According to HSE06 on r2SCAN geometries, a Ga atom (bonded to 4 O; 3.42 Å from the defect) at an O vacancy (charge +2; the missing O was bonded to 3 In and 1 Ga; nearest metals In at 2.2 Å, Ga at 2.4 Å, In at 2.4 Å, In at 2.6 Å and Ga at 3.4 Å) in amorphous InGaZnO4 (remark: such values missed their lab check; a learned potential made the glass) has a ⁷¹Ga quadrupole coupling constant (C_Q) of 19.5 MHz.